First-principles data

When the beryllium–boron neutral-atom pair in isolation (lowest electronic state found, relative to the separate atoms) is calculated with scalar-relativistic Hartree-Fock (remark: not checked against measurements), the interaction energy (1.2 Å apart) is 4.235 eV, the interaction energy (1.3 Å apart) is 2.121 eV, the interaction energy (1.4 Å apart) is 0.812 eV and the interaction energy (1.5 Å apart) is 0.055 eV.
When an O atom (bonded to 1 Ga and 2 Zn; 2.98 Å from the defect) at an O vacancy holding one H (charge -1; as H on metal; the missing O was bonded to 2 In, 1 Ga and 1 Zn; nearest metals Zn at 1.6 Å, Ga at 2.2 Å, In at 2.4 Å, Ga at 3.1 Å and In at 3.3 Å) in glassy InGaZnO₄ is calculated with HSE06 on r2SCAN geometries (remark: such values missed their lab check; a learned potential made the glass; metals trap two of the electrons, and in HSE06 such forms are almost never as stable as charge +1), the quadrupole coupling C_Q of ¹⁷O is 5.38 MHz.
When the reaction acetone → C3H5O* + H* (by C-H scission) on pristine Cu(111) (0.88 nm² cell) is calculated with optB88-vdW//r2SCAN+rVV10 (remark: r2SCAN+rVV10 missed its lab check on barriers), the activation barrier (from the adsorbed state) is 1.07 eV and the transition-state energy (relative to the separated reactants) is 0.57 eV.
When a sulfur-on-silicon substitution in 4H-SiC (on the quasi-cubic site of Si, net spin 1 μB at charge +1 and 0 μB at charge 0) is calculated with DD-r2SCAN (remark: the same atoms are lower as another defect), the mass-weighted displacement ΔQ between the charge states (+1/0) is 0.91 amu^½ Å and the largest displacement of an atom between the charge states (+1/0) is 0.11 Å.
When Cl transfer from ScCp2Cl* to AlH₂* to form ScCp2* and AlH₂Cl* on Al/Sc-terminated Al₃Sc(111) is calculated with optB88-vdW//rev-vdW-DF2 (remark: this method puts whole depositions too far uphill), the reaction energy (each species adsorbed separately) is 0.43 eV.
We ran rev-vdW-DF2 on r2SCAN+rVV10 geometries on one Ag atom on free-standing monolayer 1H-WSe2 with one Se vacancy in the upper face (remark: the same calculation in r2SCAN+rVV10 missed its lab check) and found that its binding energy (at its deepest site, against the free atom, positive if bound) is 2.08 eV, its energy relative to the free atom (at the transition state for passing through) is 3.33 eV, its energy relative to an adatom on the pristine sheet (at its deepest site) is -1.50 eV and its energy relative to an adatom on the pristine sheet (at the transition state for passing through) is 3.92 eV.
We ran r2SCAN ΔSCF on interstitial silver in beta-Si₃N₄ (charge +1, atom: N with 3 Si at 1.76 to 1.77 Å and 1 Ag at 2.39 Å, 2.4 Å from the defect) (remark: such values missed their lab check) and found that its core-level N 1s binding-energy shift (relative to the same site in the perfect crystal) is 0.79 eV, its core-level N 1s binding-energy shift (relative to the mean over N's sites in the perfect crystal) is 0.89 eV, its initial-state part of the N 1s shift (relative to the same site in the perfect crystal) is 1.03 eV and its final-state (screening) part of the N 1s shift (relative to the same site in the perfect crystal) is -0.24 eV.
We ran HSE06 hybrid DFT on a Si dangling bond (backed by three O) near the interface of SiO2 on Si0.75Ge0.25(001) strained to Si (3.6 Å into the amorphous SiO2 from interface 2, total charge 0, reaction: Si• + H2 → Si-H + H) (remark: one path at one site in one model; this method missed its lab check) and found that its forward barrier is 0.47 eV.
We ran r2SCAN+rVV10//rev-vdW-DF2 on the elementary step CH₃CO* → CH₃C* + O* on the Ru/Si-terminated (110) surface of RuSi in the CsCl structure type (remark: not checked against measurements) and found that its reaction energy (each species adsorbed separately) is -0.33 eV.
We ran DLPNO-CCSD(T)/CBS//B3LYP-D4 plus ωB97M-V/SMD solvation on the aqueous cleavage of the Si-Si bond of Si(SiH3)F2-SiH3 (a cluster model of silicon) by HF2⁻ (3 further explicit waters, etchant at 1 mol/L, associative path) (remark: this method missed its lab check; the change with temperature is unreliable) and found that its log10 of the Eyring rate per bond in s⁻¹ (80 °C, 1 mol/L of etchant) is 0.4.
When one impact of a neutral 25 eV Ar atom on Cl/Si(100)-(2×1) (two Cl per dimer, one on each atom) (incident along the normal, aimed at a point 0.1 Å from the highest Si atom, on a line that passes 0.75 Å from Cl 1.9 Å above the top and 0.10 Å from Si at the top, slab at 0 K, depths below the host's highest atom, negative above it) is calculated with r2SCAN molecular dynamics (remark: one trajectory, not a mean), the gain in potential energy (at 347.3 fs) is 11.64 eV and the gain in potential energy (at 431.3 fs) is 10.55 eV.
When the aqueous conversion of [Zn(OH)(H2O)5]⁺ (octahedral, singlet) to [Zn(OH)(H2O)4]⁺ (trigonal bipyramidal, singlet) (balanced by liquid water) is calculated with r2SCAN-D4/SMD//B3LYP-D4 with no outer waters (remark: not checked against measurements), the standard Gibbs energy change at 25 °C is 0.1 kJ/mol.
We ran r2SCAN meta-GGA on the silicon-carbon pair (Si_Al–C_O) in sapphire (Al₂O₃) (charge -3, C1 symmetry, local vibrational mode: the highest of 2, shared by the defect's C and Si) (remark: its lab check passed, but had no case like this) and found that its harmonic wavenumber is 1126 cm-1, its harmonic wavenumber (³⁰Si in place of ²⁸Si at the defect's Si) is 1120 cm-1 and its harmonic wavenumber (¹³C in place of ¹²C at the defect's C) is 1093 cm-1.
We ran r2SCAN meta-GGA on an O atom (bonded to 1 Ga and 2 Zn; 2.48 Å from the defect) at interstitial H (charge +1; as a hydroxyl; nearest metals Zn at 2.3 Å, Zn at 2.4 Å, Zn at 2.5 Å, Zn at 2.8 Å and Zn at 3.2 Å) in amorphous Ga-Zn oxide (Ga:Zn = 1:1) (remark: not checked against measurements; a learned potential made the glass; without the cell's charged background, about 0.2 eV higher per unit of positive charge; with the core hole its sign may differ) and found that its initial-state O 1s binding-energy shift (relative to its element's mean in the defect-free film) is -0.36 eV and its initial-state O 1s binding-energy shift (relative to the same atom without the defect) is 0.29 eV.
When the lithium-carbon pair (Liᵢ–C_O) in m-HfO₂ (in its lowest form at each charge) is calculated with r2SCAN meta-GGA (remark: not checked against measurements), the relaxation volume (charge +1, Fermi level at the valence band top) is 9.9 Å³, the relaxation volume (charge +1, Fermi level at the conduction band bottom) is 10.8 Å³, the slope of the formation energy with tensile biaxial strain in the (001) plane (charge +1, Fermi level at the valence band top) is -37 meV/% and the slope of the formation energy with tensile strain under uniaxial stress along [100] (charge +1, Fermi level at the valence band top) is 25 meV/%.
When the potassium–tungsten neutral-atom pair in isolation (lowest electronic state found, classical scattering by the repulsive part of the potential, by centre-of-mass energy) is calculated with scalar-relativistic r2SCAN (remark: not checked against measurements), the momentum-transfer cross section (at 100 eV) is 4.29 Å², the momentum-transfer cross section (at 300 eV) is 2.64 Å², the momentum-transfer cross section (at 1000 eV) is 1.43 Å² and the momentum-transfer cross section (at 3000 eV) is 0.744 Å².